First-principles data

crystal	symmetry	method	result
Ag2CdIn	Pmm2	r²SCAN	volumetric mass density 9.48 g/cc; energy relative to the most stable decomposition products 18 meV per atom; atomisation energy per atom 2.35 eV per atom; N(E_F) 0.25 per eV per atom
Ta3SiC	Cmcm	r²SCAN	B_0 256 GPa
SrMg₂N₂	P-3m1	r²SCAN+U ΔSCF, scaled to measurement	est. first 4f-to-5d transition energy of Ce(III) in absorption 1.83 eV
La₂Ru₃Ga₉	Cmcm	r²SCAN	shear modulus 51 GPa; tensile modulus 133 GPa